Calculated properties

With PBE0-D3(BJ)//ωB97X-D3(BJ), we obtain for the formation of the SiH(CF₃)⁺/H⁻ ion pair in electron collisions with free SiH₂(CF₃) molecules (remark: not checked against measurements) a thermochemical threshold energy at 0 K of 11.68 eV.
Calculations on the gas-phase dissociative electron attachment e⁻ + InH(OH2) → InH⁻ + H2O with B2GP-PLYP-D3(BJ)//ωB97X-D3(BJ) (remark: not checked against measurements) yield a thermochemical threshold energy at 0 K of 0.02 eV.
With PBE0-D3(BJ)//ωB97X-D3(BJ), we obtain for the electron-induced heterolytic dissociation W(CO)₂(N₂) → W(CO)(N₂)⁻ + CO⁺ in the gas phase (remark: not checked against measurements) a thermochemical threshold energy at 0 K of 15.26 eV.
With CCSD(T)//ωB97X-D3(BJ), we obtain for the gas-phase ion-pair formation e⁻ + Ni(CO)4 → Ni(CO)3⁻ + CO⁺ + e⁻ (remark: not checked against measurements) a thermochemical threshold energy at 0 K of 14.24 eV.
Calculations on the gas-phase EI fragmentation RhH(CO) + e⁻ → [Rh(CO)]⁺ + H + 2e⁻ with r2SCAN-D4//ωB97X-D3(BJ) (remark: not checked against measurements) yield a thermochemical threshold energy at 0 K of 10.86 eV.
With PBE0-D3(BJ)//ωB97X-D3(BJ), we obtain for the gas-phase dissociative ionization e⁻ + Hf(NMe2)2(OMe) → Hf(NMe2)(OMe)⁺ + NMe2 + 2 e⁻ (remark: not checked against measurements) a thermochemical threshold energy at 0 K of 9.49 eV.
Calculations on the gas-phase ion-pair formation e⁻ + HfCl3(NEtMe) → HfCl3⁻ + NEtMe⁺ (rearranged) + e⁻ with r2SCAN-D4//ωB97X-D3(BJ) (remark: not checked against measurements) yield a thermochemical threshold energy at 0 K of 8.29 eV.
Calculations on the gas-phase DEA reaction Sn(O)H + e⁻ → SnO⁻ + H with B2GP-PLYP-D3(BJ)//ωB97X-D3(BJ) (remark: not checked against measurements) yield a thermochemical threshold energy at 0 K of -0.21 eV.
Calculations on the gas-phase EI fragmentation NbOF₃ + e⁻ → [NbF₃]⁺ + O + 2e⁻ with CCSD(T)//ωB97X-D3(BJ) (remark: not checked against measurements; some of this molecule's thresholds have a large triples correction) yield a thermochemical threshold energy at 0 K of 16.21 eV.
With B2GP-PLYP-D3(BJ)//ωB97X-D3(BJ), we obtain for the gas-phase dissociative electron attachment e⁻ + iPr-amd → (CH3)2CHNCNCH(CH3)2⁻ + CH3 (parent molecule: the neutral radical of the N,N'-diisopropylacetamidinato ligand) (remark: not checked against measurements) a thermochemical threshold energy at 0 K of 1.31 eV.
Calculations on the formation of the GeO⁺/Cl⁻ ion pair in electron collisions with free GeOCl molecules with r2SCAN-D4//ωB97X-D3(BJ) (remark: not checked against measurements) yield a thermochemical threshold energy at 0 K of 9.01 eV.
Calculations on the gas-phase ion-pair formation e⁻ + n-C5H12 → CH3CH2CH2CH2CH2⁺ (rearranged) + H⁻ + e⁻ (parent molecule: pentane) with PBE0-D3(BJ)//ωB97X-D3(BJ) (remark: not checked against measurements) yield a thermochemical threshold energy at 0 K of 10.45 eV.